First-principles data

| Compound | Case | Theory | Remark | Defect correlation energy U_eff [eV] |
|---|---|---|---|---|
| interstitial O in amorphous InGaZnO4 | at a site where it rests at charge 0 as a peroxide ion, with O bonded to Ga at 1.95 Å, Ga at 2.16 Å, and O bonded to Zn at 1.99 Å, Ga at 2.03 Å | HISS | a learned potential made the glass; not checked against measurements, and a related check on crystals missed; a single hole may be bound too weakly; one site in one model; includes a lasting rearrangement of the glass | -1.46 |